Simulation summary

| crystal | symmetry | theory | birefringence (extraordinary less ordinary index) |
|---|---|---|---|
| ordered CuI0.25Cl0.75 | P-43m | PBEsol | 0.000 |
| AlSb | - | PBE | 0.000 |
| Ca3MgSe4 | Pm-3m | PBEsol | 0.000 |
| ordered CuI0.75Br0.25 | P-43m | PBEsol | 0.000 |
| ordered LiZnAs0.25P0.75 | P-43m | LDA | 0.000 |
| ordered Zn0.5Cd0.5In2O4 | F-43m | PBEsol | 0.000 |
| ordered Zn0.75Cd0.25Te | P-43m | PBEsol | 0.000 |
| CsRbAgInCl6 | F-43m | PBE | 0.000 |
| B4P3N | P-43m | PBE | 0.000 |
| Li4Zn3CdP4 | P-43m | PBE | 0.000 |
| spinel CdRh2O4 | - | PBEsol | 0.000 |
| spinel MgRh2O4 | Fd-3m | PBE | 0.000 |
| BaSrZnTeO6 | F-43m | PBEsol | 0.000 |